First-principles data

compound	system	method	remark	out-of-plane IR intensity per cell [km/mol]
α-cristobalite SiO2(101) with 4.9 single silanols per nm²	band of the torsion of OH bonded to Si (mixed with the C-C stretch of CH3 bonded to C; one mode per cell) at the reacting site after the step O-HfCl3* + tBuOH → O-HfCl2(OtBu)* + HCl (earlier: HfCl4 binds at O-H and loses Cl as HCl), 1.6 nm² cell	r2SCAN+rVV10	not checked against measurements; the product may have lower forms	2.8